DFT-r2SCAN predicts that the Mg-Ag-Zn compound Mg$_{2}$Ag$_{4}$Zn (Cmmm, No. 65) has an absorption cross section per particle volume (C$_{abs}$/V) for a small sphere immersed in water, 400 to 700 nm of 20 μm²/μm³ and an absorption cross section per particle volume (C$_{abs}$/V) for a small sphere immersed in water, 700 to 1350 nm of 1.6 μm²/μm³. r²SCAN+rVV10 gives Cs2TlTeSe (P21/m) an absorption cross section per particle volume (C$_{abs}$/V) for a small sphere immersed in water, 400 to 700 nm of 8.4 μm²/μm³ and an absorption cross section per particle volume (C$_{abs}$/V) for a small sphere immersed in water, 700 to 1350 nm of 12 μm²/μm³. DFT-r2SCAN gives SrMgAu2Si (I-4m2) an absorption cross section per particle volume (C$_{abs}$/V) for a small sphere immersed in water, 400 to 700 nm of 19 μm²/μm³ and an absorption cross section per particle volume (C$_{abs}$/V) for a small sphere immersed in water, 700 to 1350 nm of 6.2 μm²/μm³. DFT-r2SCAN predicts that Sr4MgIn (P4/mmm) has an absorption cross section per particle volume (C$_{abs}$/V) for a small sphere immersed in water, 400 to 700 nm of 46 μm²/μm³ and an absorption cross section per particle volume (C$_{abs}$/V) for a small sphere immersed in water, 700 to 1350 nm of 6.6 μm²/μm³. DFT-r2SCAN predicts that zinc scandium sulfide (ZnSc$_{5}$S$_{8}$) (F$\bar{4}$3m, No. 216) has an absorption cross section per particle volume (C$_{abs}$/V) for a small sphere immersed in water, 400 to 700 nm of 1.3 μm²/μm³ and an absorption cross section per particle volume (C$_{abs}$/V) for a small sphere immersed in water, 700 to 1350 nm of 2.2 μm²/μm³. DFT-r2SCAN predicts that WNi6Zn (P4/mmm) has an absorption cross section per particle volume (C$_{abs}$/V) for a small sphere immersed in water, 400 to 700 nm of 9.6 μm²/μm³ and an absorption cross section per particle volume (C$_{abs}$/V) for a small sphere immersed in water, 700 to 1350 nm of 2.3 μm²/μm³. DFT-r2SCAN predicts that the holmium nickel boride HoNi4B (P6/mmm, hexagonal) has an absorption cross section per particle volume (C$_{abs}$/V) for a small sphere immersed in water, 400 to 700 nm of 16 μm²/μm³ and an absorption cross section per particle volume (C$_{abs}$/V) for a small sphere immersed in water, 700 to 1350 nm of 4.5 μm²/μm³. DFT-r2SCAN gives the Ca-In compound Ca$_{4}$In$_{3}$ (R$\bar{3}$, No. 148) an absorption cross section per particle volume (C$_{abs}$/V) for a small sphere immersed in water, 400 to 700 nm of 27 μm²/μm³ and an absorption cross section per particle volume (C$_{abs}$/V) for a small sphere immersed in water, 700 to 1350 nm of 5.6 μm²/μm³. DFT-r2SCAN predicts that La$_{4}$SiN$_{2}$ (Cmcm, No. 63) has an absorption cross section per particle volume (C$_{abs}$/V) for a small sphere immersed in water, 400 to 700 nm of 17 μm²/μm³ and an absorption cross section per particle volume (C$_{abs}$/V) for a small sphere immersed in water, 700 to 1350 nm of 6.5 μm²/μm³. DFT-r2SCAN predicts that barium silver germanide (BaAgGe$_{2}$) (Cmcm, No. 63) has an absorption cross section per particle volume (C$_{abs}$/V) for a small sphere immersed in water, 400 to 700 nm of 21 μm²/μm³ and an absorption cross section per particle volume (C$_{abs}$/V) for a small sphere immersed in water, 700 to 1350 nm of 8.4 μm²/μm³. r²SCAN+rVV10 gives Tl2Se (P-3m1) an absorption cross section per particle volume (C$_{abs}$/V) for a small sphere immersed in water, 400 to 700 nm of 5.7 μm²/μm³ and an absorption cross section per particle volume (C$_{abs}$/V) for a small sphere immersed in water, 700 to 1350 nm of 1.3 μm²/μm³. DFT-r2SCAN gives strontium platinum rhodium nitride (Sr$_{2}$PtRhN$_{2}$) (Pmmm, No. 47) an absorption cross section per particle volume (C$_{abs}$/V) for a small sphere immersed in water, 400 to 700 nm of 29 μm²/μm³ and an absorption cross section per particle volume (C$_{abs}$/V) for a small sphere immersed in water, 700 to 1350 nm of 5.8 μm²/μm³. DFT-r2SCAN gives Nb$_{4}$GeC$_{2}$Sb (P$\bar{6}$m2, No. 187) an absorption cross section per particle volume (C$_{abs}$/V) for a small sphere immersed in water, 400 to 700 nm of 13 μm²/μm³ and an absorption cross section per particle volume (C$_{abs}$/V) for a small sphere immersed in water, 700 to 1350 nm of 4.5 μm²/μm³. DFT-r2SCAN gives the Th-Pt-Ga compound ThPtGa (P$\bar{6}$2m, No. 189) an absorption cross section per particle volume (C$_{abs}$/V) for a small sphere immersed in water, 400 to 700 nm of 14 μm²/μm³ and an absorption cross section per particle volume (C$_{abs}$/V) for a small sphere immersed in water, 700 to 1350 nm of 3.5 μm²/μm³. r²SCAN+rVV10 predicts that silver gold aluminum telluride (AgAu$_{2}$AlTe$_{4}$) (I$\bar{4}$2m, No. 121) has an absorption cross section per particle volume (C$_{abs}$/V) for a small sphere immersed in water, 400 to 700 nm of 10 μm²/μm³ and an absorption cross section per particle volume (C$_{abs}$/V) for a small sphere immersed in water, 700 to 1350 nm of 25 μm²/μm³. DFT-r2SCAN gives Y$_{6}$BiAs$_{3}$S$_{2}$ (C2/m, No. 12) an absorption cross section per particle volume (C$_{abs}$/V) for a small sphere immersed in water, 400 to 700 nm of 10 μm²/μm³ and an absorption cross section per particle volume (C$_{abs}$/V) for a small sphere immersed in water, 700 to 1350 nm of 16 μm²/μm³.